Computed values

K$_{2}$CaNpF$_{8}$ (space group I-4m2) by r2SCAN+U => electrons per atom (filled shells, F 2p) 5.6, band centre from the valence band top (filled shells, F 2p) -3.05 eV